DFT results

a neutral Si atom interacting with a neutral Au atom in vacuum (lowest potential curve found, separated-atom asymptote set to zero) was studied in scalar-relativistic Hartree-Fock (remark: not checked against measurements), where its interatomic potential at 2 Å equals -0.315 eV. a neutral Sc atom interacting with a neutral Zn atom in vacuum (lowest potential curve found, separated-atom asymptote set to zero) was studied in scalar-relativistic Hartree-Fock (remark: not checked against measurements), where its interatomic potential at 0.2 Å equals 11557.3 eV, its interatomic potential at 0.25 Å equals 7032.3 eV, its interatomic potential at 0.3 Å equals 4529.0 eV, its interatomic potential at 0.35 Å equals 3082.0 eV, its interatomic potential at 0.4 Å equals 2196.7 eV and its interatomic potential at 0.45 Å equals 1601.8 eV. a neutral He atom interacting with a neutral Zr atom in vacuum (lowest potential curve found, separated-atom asymptote set to zero) was studied in scalar-relativistic ωB97M-V (remark: not checked against measurements), where its interatomic potential at 0.7 Å equals 75.35 eV, its interatomic potential at 0.8 Å equals 48.09 eV, its interatomic potential at 0.9 Å equals 31.54 eV, its interatomic potential at 1 Å equals 20.87 eV, its interatomic potential at 1.1 Å equals 13.75 eV and its interatomic potential at 1.2 Å equals 8.963 eV. a neutral Sc atom interacting with a neutral La atom in vacuum (lowest potential curve found, separated-atom asymptote set to zero) was studied in scalar-relativistic PBE0 (remark: not checked against measurements), where its interatomic potential at 1.3 Å equals 49.63 eV, its interatomic potential at 1.4 Å equals 33.03 eV, its interatomic potential at 1.5 Å equals 21.84 eV, its interatomic potential at 1.6 Å equals 14.16 eV, its interatomic potential at 1.8 Å equals 5.079 eV and its interatomic potential at 2 Å equals 0.736 eV.